First-principles data

(10-12)-oriented hexagonal ScHfFe4 surface in P63mc, no. 186 | r2SCAN | surface energy γ 2.40 J m⁻²
triclinic CaFe4(AsO4)2(SO4)4 in P1, no. 1 | r²SCAN+rVV10 | bulk modulus B0 59 GPa
hexagonal KSnP in P63mc, no. 186 | r2SCAN | theoretical density 3.50 g/cm³ | energy above the convex hull of competing phases 20 meV atom⁻¹ | atomisation energy per atom 2.94 eV per atom
Li4Al2SbTe2I3 in P-4m2 | r²SCAN+rVV10 | shear modulus μ 11 GPa | E-modulus 28 GPa